Simulation summary

| formula | case | method | remark | minimum Cu–Cu bond length [Å] | longest Cu–Cu bond length [Å] | substrate–adsorbate bond distance d(Cu–C) [Å] |
|---|---|---|---|---|---|---|
| bare Cu(111) slab | surface Cu atom (bonded to 9 Cu, and to C of the adsorbate; 0.1 Å above the adsorbate-free surface's top heavy atom; one of 3 alike) beside the adsorbed product of the step CoCp(CO)2 → Co(C5H5)(CO)* + CO*, 1.14 nm⁻² coverage | r2SCAN+rVV10 | not fully relaxed in its magnetic state; the product may have lower forms | 2.50 | 2.59 | 2.01 |